Calculated properties

grain boundary diffusion of Si along the Σ5 (310)[001] symmetric tilt grain boundary in fcc Rh
functional: DFT-r2SCAN
remark: this method missed its lab check
energy of the segregated solute minus that at its most stable site in bulk Rh: -0.67 eV